We ran r2SCAN ΔSCF on the (Be<sub>B</sub> + Vac<sub>N</sub>) complex in h-BN (space group P6<sub>3</sub>/mmc) (at the measured lattice, charge -2, atom: B with 2 N at 1.51 to 1.58 Å, 1 B at 1.92 Å and 1 Be at 2.10 Å, 1.2 Å from the defect) (remark: such values missed their lab check, which had only other elements) and found that its B 1s core-level binding energy shift from the defect-free crystal is -3.50 eV, its initial-state B 1s binding-energy shift with respect to the pristine crystal is -2.00 eV and its final-state relaxation contribution to the B 1s BE shift from the perfect-lattice value is -1.50 eV.